Relaxed structures from a DFT study of B on Mg's site next to Ti on Mg's site in MgO (Fm-3m)

They can include metastable forms, forms that only their symmetry keeps from distorting, and reference structures, such as a clean host or a free molecule. Many lattices were held, and may come from another functional. Learned potentials proposed many of the starting structures, and made any amorphous part.

A supercell with the defect (1 B, 78 Mg, 80 O and 1 Ti atoms, charge +1, net moment 2 μB), relaxed in HSE06:
160
Lattice="4.2038 8.4076 -8.4076 8.4076 8.4076 4.2038 8.4076 -8.4076 4.2038" pbc="T T T"
Mg 4.251 8.404 -8.333
O 6.332 6.292 -6.307
Mg 4.153 6.352 -6.3
Mg 6.344 8.392 -6.294
Mg 10.527 2.203 -4.311
O 8.41 2.093 -4.207
O 12.586 2.093 -4.199
Mg 4.192 4.213 -4.214
O 6.313 4.2 -4.196
Mg 8.398 4.226 -4.22
O 10.506 4.202 -4.176
O 4.207 6.3 -4.204
Mg 6.302 6.313 -4.216
O 8.42 6.304 -4.203
Mg 10.514 6.326 -4.213
O 12.608 6.3 -4.193
O 6.329 8.403 -4.195
Mg 8.415 8.408 -4.204
O 10.513 8.407 -4.204
Mg 12.609 8.41 -4.204
O 8.413 10.503 -4.209
Mg 10.512 10.503 -4.206
O 12.611 10.507 -4.196
O 10.508 12.587 -4.218
Mg 12.612 12.611 -4.189
O 12.59 14.733 -4.197
B 9.967 0.48 -2.683
O 10.427 1.72 -2.259
O 8.714 0.052 -2.213
O 12.749 -0.004 -2.101
Mg 12.659 2.024 -2.104
O 2.095 2.098 -2.093
Mg 4.185 2.111 -2.106
O 6.31 2.079 -2.114
O 14.74 2.111 -2.109
Mg 8.313 2.198 -2.099
O 4.206 4.199 -2.1
Mg 6.28 4.229 -2.107
O 8.435 4.204 -2.101
O 12.569 4.164 -2.1
Mg 14.717 4.19 -2.102
Mg 10.513 4.321 -2.084
O 6.309 6.301 -2.104
Mg 8.397 6.331 -2.106
O 10.509 6.332 -2.096
Mg 12.615 6.316 -2.101
O 14.71 6.302 -2.097
O 8.409 8.409 -2.099
Mg 10.506 8.417 -2.103
O 12.612 8.407 -2.096
Mg 14.687 8.405 -2.13
Mg 8.406 10.503 -2.105
O 10.509 10.498 -2.097
Mg 12.61 10.512 -2.103
O 14.72 10.502 -2.099
Mg 10.522 12.574 -2.092
O 12.627 12.594 -2.1
Mg 14.705 12.627 -2.104
Mg 10.518 -2.068 -0.055
O 6.353 0.002 -0.051
Mg 12.586 -0.026 -0.05
Mg 16.698 8.376 -0.121
Mg 6.325 -2.096 -0.017
O 8.414 -2.085 -0.026
O 2.124 0.001 -0.01
Mg 4.202 -0.003 0.001
Mg 8.463 -0.02 0.045
Mg 2.115 2.1 0.001
O 4.216 2.098 -0.009
Mg 6.296 2.099 0.009
O 8.375 2.094 -0.032
Ti 10.507 2.056 -0.038
O 12.639 2.098 -0.014
Mg 14.727 2.087 -0.001
Mg 4.203 4.202 -0.002
O 6.311 4.207 -0.004
Mg 8.396 4.233 0.019
O 10.502 4.237 -0.007
Mg 12.621 4.204 -0.002
O 14.713 4.204 -0.006
Mg 16.817 4.183 -0.004
Mg 6.3 6.305 -0.011
O 8.399 6.315 0.008
Mg 10.502 6.329 0.02
O 12.611 6.306 0
Mg 14.707 6.285 0.001
O 16.813 6.317 -0.005
Mg 8.407 8.411 -0.009
O 10.498 8.41 0.014
Mg 12.59 8.41 -0.007
O 14.709 8.408 0.014
Mg 10.506 10.51 0.005
O 12.611 10.503 0.004
Mg 14.692 10.526 -0.018
O 10.505 12.592 0.015
O 10.508 -0.02 0.117
Mg 18.913 6.251 0.067
O 18.817 8.441 0.267
O 4.221 -4.206 2.102
Mg 6.312 -4.177 2.072
O 8.395 -4.208 2.106
Mg 10.509 -4.197 2.095
Mg 4.213 -2.102 2.094
O 6.318 -2.099 2.094
Mg 8.425 -2.103 2.103
O 10.506 -2.118 2.119
Mg 12.599 -2.095 2.091
O 4.229 -0.003 2.089
Mg 6.318 0.001 2.099
O 8.402 0.002 2.117
Mg 10.522 -0.003 2.128
O 12.621 0 2.109
Mg 14.705 0.001 2.085
Mg 4.213 2.1 2.1
O 6.313 2.096 2.091
Mg 8.415 2.104 2.118
Mg 12.608 2.094 2.1
O 14.712 2.102 2.098
O 4.212 4.205 2.098
Mg 6.308 4.2 2.109
O 8.404 4.208 2.101
Mg 10.508 4.205 2.113
O 12.618 4.211 2.093
Mg 14.721 4.199 2.096
O 16.803 4.179 2.096
O 18.917 6.167 2.097
O 6.3 6.34 2.138
Mg 8.397 6.314 2.126
O 10.5 6.311 2.11
Mg 12.6 6.298 2.103
O 14.755 6.344 2.088
Mg 16.888 6.251 2.092
O 8.364 8.412 2.148
Mg 10.5 8.408 2.116
O 12.595 8.406 2.096
Mg 14.609 8.404 2.094
O 10.512 2.124 2.165
Mg 8.42 -4.201 4.209
O 10.506 -4.212 4.211
Mg 10.511 -2.11 4.202
O 12.616 -2.105 4.208
O 10.511 -0.005 4.215
Mg 12.607 0 4.184
O 14.714 -0.001 4.188
Mg 10.509 2.112 4.213
O 12.62 2.105 4.209
Mg 14.715 2.11 4.181
O 16.809 2.094 4.211
O 10.512 4.216 4.21
Mg 12.613 4.209 4.197
O 14.72 4.209 4.196
Mg 16.828 4.2 4.199
Mg 10.511 6.306 4.218
O 12.63 6.309 4.192
Mg 14.713 -0.006 6.207
Mg 12.615 -2.124 6.296
O 12.628 -0.001 6.298
Mg 12.6 2.118 6.284
O 14.709 2.08 6.305
Mg 16.827 2.098 6.301
